r²SCAN+rVV10 run on PrH2Br [R-3m] finished: m_e* = 0.86 m₀
r²SCAN+rVV10 run on KBiGeTe3 [P3m1] finished: m_e* = 0.26 m₀
r²SCAN+rVV10 run on SOCl2 [P21/c] finished: m_e* = 4.40 m₀
r²SCAN+rVV10 run on Ba2GaTiSe5 [Cmc21] finished: m_e* = 0.37 m₀
DFT-r2SCAN run on Na2Sb4O7 [C2/c] finished: m_e* = 1.20 m₀
r²SCAN+rVV10 run on RbVSe2 [Fddd] finished: m_e* = 7.00 m₀
r²SCAN+rVV10 run on K6Na3GaP4 [P63/mmc] finished: m_e* = 0.27 m₀
r²SCAN+U run on Ni2CoO2(BO3) [Pbam] finished: m_e* = 2.00 m₀
r²SCAN+rVV10 run on Cu5SbCl12 [C2/m] finished: m_e* = 25.00 m₀
r²SCAN+rVV10 run on C12H10N2O5Pb [Cc] finished: m_e* = 8.00 m₀
r²SCAN+U run on Sr3LaCo4O12 [Pm] finished: m_e* = 33.00 m₀
DFT-r2SCAN run on LiSc(BH4)4 [Ccc2] finished: m_e* = 7.10 m₀